DFT results

| Formula | Symmetry | Functional | Remark | E_mix (ref. Ru2Ni3Al5 and Ru2Ni3Si5, both Cmmm) [meV/atom] |
|---|---|---|---|---|
| Ru2Ni3Al2Si3 | Amm2 | revTPSS | doubtful: it includes the strain energy of another functional's geometry | -61.03 |